| Compound | Space group | System | Method | Remark | Result |
|---|---|---|---|---|---|
| bare W(110) | - | ordered monolayer of the sulfonic acid C18H38O3S (R-SO3H → RSO3* + ½ H2, R = octadecyl), 4.72 molecules per nm², 1 per cell | optB88-vdW on rev-vdW-DF2 geometries | not checked against measurements; noisy by about 0.05 eV | substrate workfunction (WF) before SAM deposition 5.07 eV |
| RuTi | Pm-3m | Mg diffusing by the vacancy mechanism, substitutional on the Ti site, paired with V_Ti | RPBE on r2SCAN geometries | not checked against measurements; may not be converged with the cell's size | solute–vacancy binding enthalpy at 0 K (positive when the pair is bound) -0.28 eV |
| an extra Ni atom in amorphous SiOₓ with x = 1.5 | - | mean over cells' lowest sites | DFT (r2SCAN) | not checked against measurements; the glass is a bond-switching model | (0/1+) CTL above the VBM 0.42 eV; (1−/0) CTL above the VBM 2.51 eV |
| NbB2 | P6/mmm | hydrogen trapped by the boron vacancy, H coordinated by 1 B | r2SCAN+rVV10 on rescaled r2SCAN geometries | not checked against measurements; the real crystal is probably full of vacancies, unlike this ideal one | Eb of interstitial H to the vacancy (no ZPE, Eb > 0 for attraction) 1.55 eV; trapping energy of interstitial hydrogen at the vacancy (positive if trapping is favourable, including r2SCAN zero-point energy) 1.57 eV |
| gaseous TeMe(NHtBu) | - | name: (tert-butylamido)(methyl)tellurium | binary-encounter-Bethe (BEB) theory on Hartree-Fock orbitals with an ωB97M-V threshold | this method missed its lab check | maximum total electron-impact ionization cross section 20.9 Å² |
| pristine m-WO3(001) | - | ordered monolayer of the phosphonic acid C11H23O3P (R-PO(OH)2 → RPO3H* + H*, R = undec-10-enyl, H* on a surface anion), coverage 3.69 molecules nm⁻², 2 per surface cell | rev-vdW-DF2 | this kind of calculation missed its lab check; such changes were mostly too negative; protons moved, so the layer isn't quite the equation's product | Φ_coated − Φ_uncoated (step in E_vac at zero band bending) -1.76 eV |
| monoclinic ZrO2 | P21/c | Tc on Zr's site, charge 0, spin 3/2, about C1 symmetry, nucleus: Zr with 7 O at 2.06 to 2.29 Å, 3.36 Å from the atom with the most spin | r2SCAN on HSE06 geometries | hardly checked against measurements for such a metal; the isotropic part lacks core polarization; in a test radical the isotropic part was over 25% off the all-electron value | axial hyperfine parameter b of ⁹¹Zr (defined by A∥ = a + 2b) -0.47 MHz |
| alpha-Ge | - | substitutional Ga impurity paired with a substitutional Si impurity (GaGe–SiGe), at the experimental lattice parameters, charge state -1 | DFT (r2SCAN) | such values missed their lab check; one k-point can split like atoms by about 0.3 eV | initial-state Ge 2p BE shift vs. the perfect crystal (avg. of 3 atoms, 3.0 Å from defect center) -0.27 eV; initial-state Ge 2p BE shift vs. the perfect crystal (avg. of 3 atoms, 3.1 Å from defect center) -0.55 eV; initial-state Ge 2p BE shift vs. the perfect crystal (avg. of 4 atoms, 4.1 Å from defect center) -0.17 eV; germanium 2p initial-state chemical shift in binding energy, referenced to the perfect lattice and averaged over the 3 atoms in the lower-valued of 2 distinct sets lying 4.2 Å from the centre of the defect -0.25 eV; initial-state Ge 2p core-level binding energy shift relative to the pristine crystal, averaged over 2 atoms at 4.2 Å from the defect center (higher value of 2 inequivalent site types at that distance) -0.17 eV |
| gaseous SbHBr | - | name: bromohydridoantimony | binary-encounter-Bethe (BEB) theory on G0W0 levels//ωB97X-D3(BJ) | not checked against measurements | Maxwellian-averaged ionization rate coefficient at an electron temperature of 2 eV 5.6e-16 m³/s; Maxwellian-averaged ionization rate coefficient at an electron temperature of 3 eV 3.9e-15 m³/s; Maxwellian-averaged ionization rate coefficient at an electron temperature of 5 eV 2.1e-14 m³/s; Maxwellian-averaged ionization rate coefficient at an electron temperature of 10 eV 9e-14 m³/s |
| the product complex of the gas-phase ligand exchange TiHF3 + AlH3 → TiH2F2 + AlH2F | - | singlet | PBE0-D3(BJ)//ωB97X-D3(BJ) | not checked against measurements | H(298 K) − ΣH(free reactants, 298 K) -95.3 kJ mol⁻¹ |
| a-GeS2 | - | reaction S-S + H2O → S-OH + H-S of one molecule with one S-S bond, d(S–S) = 2.06 Å, site selected for a low-lying TS, attacked S (1 S + 1 Ge), leaving S (1 S + 1 Ge, at 106° to the bond) | transition-state theory on r2SCAN+rVV10 | not checked against measurements; a learned potential made the glass; other bonds change too; no tunnelling or back reaction | log10 prefactor (s⁻¹, incl. ZPE term, 25 °C) 13.4; log10 of the first-order rate constant in s⁻¹ at 400 °C for a molecule adjacent to the bond -2.6; reaction rate per bond at 400 °C in equilibrium with a gas reservoir at 1 bar (log10 of the value in s⁻¹) -8.2; log10 prefactor (s⁻¹, incl. ZPE term, 400 °C) 13.4; log10 of the first-order rate constant in s⁻¹ at 900 °C for a molecule adjacent to the bond 4.2; reaction rate per bond at 900 °C in equilibrium with a gas reservoir at 1 bar (log10 of the value in s⁻¹) -2.0 |
| amorphous mixed oxide of indium, gallium and zinc in the atomic proportions 10:1:1 | - | In atom (bonded to 6 O; 3.29 Å from the defect) at an O vacancy (charge +2; the missing O was bonded to 3 In; nearest metals In at 1.8 Å, In at 2.4 Å, In at 2.5 Å, In at 3.2 Å and In at 3.3 Å) | HSE06 on r2SCAN geometries | such values missed their lab check, which had only other elements; a learned potential made the glass; the sign means little, as η is near 1 | indium-115 quadrupolar coupling C_Q 97 MHz |
| Hf on Si's site near the interface of orthorhombic Hf0.5Zr0.5O2(100) on amorphous SiO2 | - | 2.1 Å into the amorphous SiO2 from interface 2, at a site bonded to 4 O, Fermi level at the VBM of orthorhombic Hf0.5Zr0.5O2, against hcp Hf and Si | DFT (r2SCAN) | one site in one model; includes a wider rearrangement of the stack; not converged with the cell's size; not checked against measurements | E_f (q = +1) -1.92 eV; E_f (q = 0) -0.97 eV |
| GaSb | F-43m | in compression along [110], other stresses relaxed | DFT (r2SCAN) | - | length of the most stretched Ga–Sb bond at 10% compressive strain 2.642 Å; length of the most stretched Ga–Sb bond at 12% compressive strain 2.640 Å; length of the most stretched Ga–Sb bond at 14% compressive strain 2.639 Å; length of the most stretched Ga–Sb bond at 14.6% compressive strain 2.638 Å; length of the most stretched Ga–Sb bond at 16% compressive strain 2.644 Å |
| β-Si3N4(10-10) with a mixed termination of 4.5 NH2 nm⁻² and 4.5 NH nm⁻² | - | etch step (*N)3Si(NH2) + HCl(g) → (*N)2SiCl(NH2) + *NH (HCl breaking the Si-N back bond), A_cell = 1.32 nm² | transition-state theory on rev-vdW-DF2//r2SCAN+rVV10 | r2SCAN+rVV10 missed its lab check on barriers; a higher saddle may lie on the way; the saddle covers only a later part of the step | log10 of the elementary-step rate per free surface site in s⁻¹ from the gas at p = 1 Torr and T = 600 °C -2.5 |
| vapor-phase oxidative addition (OA) step CoCl2 + CH4 → CoH(CH3)Cl2 | - | - | PBE0-D3(BJ) on a saddle from the learned potential OrbMol-v2 | not checked against measurements; DFT didn't confirm this saddle | transition-state electronic energy relative to the separated reactants (quartet path) 299.5 kJ/mol |
| amorphous In-Zn oxide (In:Zn = 1:5) | - | Zn atom (neighbours O at 1.97, 1.98 and 2.01 Å; H at 1.64 Å; nearest metal Zn at 2.93 Å; 1.64 Å from the defect) at an O vacancy holding one H (charge -1; as H on metal; the missing O was bonded to 2 In and 2 Zn; nearest metals Zn at 1.8 Å, Zn at 2.0 Å, In at 2.3 Å, In at 2.7 Å and Zn at 3.4 Å) | HSE06 on r2SCAN geometries | such values missed their lab check; a learned potential made the glass; it may ionize in a larger cell; metals trap two of the electrons, and in HSE06 such forms are almost never as stable as charge +1 | QCC C_Q for Zn-67 -9.3 MHz; ηQ 0.35 |
| reaction TaCp(NH)* → Ta(NH)* + (Cp)* on N-terminated ε-TaN(10-11) | - | - | harmonic transition-state theory on rev-vdW-DF2 | this method missed its lab check on barriers; the saddle has no imaginary mode on a rigid slab; a much lower path may exist | log10 of the forward rate coefficient in s⁻¹ at 200 °C -15.7; log10 of the forward rate coefficient in s⁻¹ at 300 °C -10.9; log10 of the forward rate coefficient in s⁻¹ at 400 °C -7.5; log10 of the backward rate constant in site⁻¹ s⁻¹ at 300 °C and unit coverages -3.3 |
| Si-O bond rupture in the Si(CF3)(OH)2-OSiH3 model cluster by OH⁻(aq), representing a low-k film or a silane monolayer | - | explicit solvation by 3 further H2O, 1 mol dm⁻³ etchant, by an associative mechanism | ωB97M-V/SMD//B3LYP-D4 | this method missed its lab check | gas-phase ΔEel part of the activation Gibbs energy at 25 °C 39.4 kJ mol⁻¹; implicit solvation term in ΔG‡ (25 °C) 3.6 kJ mol⁻¹; ΔZPE term of the free-energy barrier ΔG‡ at 25 °C -3.3 kJ mol⁻¹; thermal enthalpy contribution to ΔG‡ at 25 °C -5.1 kJ mol⁻¹; −TΔS contribution to ΔG‡ at 25 °C 13.5 kJ mol⁻¹ |
| B on Si's site with added H near the interface of pseudomorphic Si0.75Ge0.25 on Si(001) | - | 3.4 Å from interface 1 on the Si0.75Ge0.25 side | hybrid DFT (HSE06) | one site in one model; the passivant doesn't stay bonded at the defect; its rebonding leaves an atom further out short of a bond; not checked against measurements | binding energy Eb referenced to an isolated H atom, positive for a bound state, with the defect charge unchanged at -1 0.46 eV |
| single-layer SnS-type SnSiTe2 with upper Si/Te and lower Sn/Te atoms | - | energy-minimized from a polar starting model | DFT-LDA | not checked against measurements; another form is lower than the polar one | cation effective charge over the full polar displacement 6.8 e |
| scandium-doped ZrO2 in the polar Pca2_1 phase, Sc on 12.5% of cation sites with compensating V_O on 3.12% of O sites | - | εxx = εyy = +2% referred to the polar phase's (001) plane, this phase's own lowest-energy orientation, one SQS realization, Zr28Sc4O62 | DFT-LDA | not checked against measurements | min(apc, bpc, cpc) 4.961 Å; intermediate pseudocubic lattice constant 5.125 Å; longest pseudocubic lattice parameter 5.251 Å |
| the reaction Ir(C2H4)2(acac)* → Ir(C2H4)2* + acac* on Ir(211) precovered with 6.6 CH3 per nm² | - | 1.82 nm² cell, acac: acetylacetonate | harmonic transition-state theory on optB88-vdW//rev-vdW-DF2 | the same calculation in rev-vdW-DF2 missed its lab check on clean surfaces' barriers; the barrier may be far too high, as the path may not begin at the reactant's lowest pose; any barrier to entering the layer is left out; DFT didn't follow the whole path; may be too fast, as any rise to the separated fragments isn't counted | log₁₀ of the reaction probability per gas-surface collision at 300 °C, without blocking by the layer -8.0 |
| an α-In2Se3-type monolayer of Ga2SeTe2 (Se-Ga-Te-Ga-Te from the bottom) | - | the polar form is the one with its fourfold metal below, in the reversed form with its fourfold metal above, on the polar form's lattice | PBEsol with spin-orbit coupling | not checked against measurements; a negative gap means that bands overlap | theoretical bandgap energy -0.05 eV |
| CH3-precovered (7.9 nm⁻²), Si-terminated TaSi2(10-12) with adsorbed SiH3N(CH3)2 | - | slab cell with a surface area of 1.53 nm² | r2SCAN+rVV10//rev-vdW-DF2 | the same calculation in rev-vdW-DF2 missed its lab check on clean surfaces; the surface itself rearranges; an adsorbed state may be short-lived; it may split as it lands; the layer has a lower arrangement that the search missed; it binds differently on the clean surface | shift in adsorption energy vs. the clean surface (positive if weaker) 1.33 eV |
| cubic GaAs | - | Ga vacancy paired with H in an interstitial position (V(Ga)–H(i)), charge -2, C3v symmetry, local vibrational mode: the 2nd highest of 2, a bend or wag of H across its bond to As, 2-fold degenerate | HSE06 at r2SCAN's lattice | - | vibrational wavenumber in the harmonic approximation using a cell with 64 sites and a single k point 556 cm⁻¹ |
| GaN/SiO2 heterostructure formed on the polar surfaces of GaN | - | Ga atom (bonded to 2 N at 1.91 to 1.94 Å and 1 Ga at 2.47 Å; 2.5 Å from the defect's centre; 1.4 Å into the GaN from the interface at the Ga face (0001) of GaN) at an N vacancy with added F (charge 0; 0.2 Å into the GaN from the interface at the Ga face (0001) of GaN) in a stack | PBEsol ΔSCF on HSE06 geometries | atoms' shifts narrowly missed their lab check; one small model of the interface | EB(Ga 2p) − ⟨EB⟩(Ga 2p inside defect-free GaN) 0.20 eV; Ga 2p core-level shift in the initial-state approximation, relative to the average for atoms inside the GaN in the absence of the defect 0.47 eV; final-state contribution to the Ga 2p binding-energy shift relative to the mean line inside defect-free GaN -0.27 eV |
| the gas-phase ion-pair formation e⁻ + Me2S → SMe⁺ (rearranged) + CH3⁻ + e⁻ | - | parent molecule: dimethyl sulfide | B2GP-PLYP-D3(BJ)//ωB97X-D3(BJ) | not checked against measurements | thermodynamic threshold (T = 0 K) 10.94 eV |
| amorphous Ga-Zn oxide (Ga:Zn = 1:2) | - | Zn atom (bonded to 3 O at 1.85 to 1.92 Å), defect-free, quenched sample 5 | HSE06 on r2SCAN geometries | such values missed their lab check; a learned potential made the glass | QCC C_Q for Zn-67 57.6 MHz |
| beta-PbF2 (111) | - | reaction Pb* + 2 F* + 2 PMe3(g) → Pb vacancy + PbF2(PMe3)2(g) at a top Pb atom (originally bonded to 7 F), 1.35 nm² slab cell | HSE06-D3(BJ)//r2SCAN+rVV10 | not checked against measurements; the vacancy's form may be peculiar to r2SCAN+rVV10 | overall reaction energy per removed atom 1.63 eV |
| amorphous mixed oxide of indium, gallium and zinc in the atomic proportions 2:1:3 | - | O atom (bonded to 2 In and 2 Zn; 2.67 Å from the defect) at an O vacancy holding two H (charge +2; as one H on metal and a hydroxyl; the missing O was bonded to 3 In and 1 Zn; nearest metals In at 2.0 Å, Zn at 2.3 Å, In at 2.4 Å, In at 2.8 Å and Zn at 2.8 Å) | DFT (r2SCAN) | not checked against measurements; a learned potential made the glass; without the cell's charged background, about 0.2 eV higher per unit of positive charge; with the core hole its sign may differ | initial-state chemical shift of the O 1s binding energy from its mean in the defect-free film 0.50 eV; O 1s BE shift (initial state only, same atom, defective minus pristine) 0.49 eV |
| aluminum-doped HfO2 in the polar Pca2_1 phase, Al on 12.5% of cation sites with compensating V_O on 3.12% of O sites | - | εxx = εyy = 0% referred to the polar phase's (111) plane, this phase's own lowest-energy orientation, one SQS realization, Hf28Al4O62 | r2SCAN+rVV10 | - | cell volume normalised by the number of cation sites 32.69 Å^3; average in-plane stress (positive = tensile, negative = compressive) -0.9 GPa |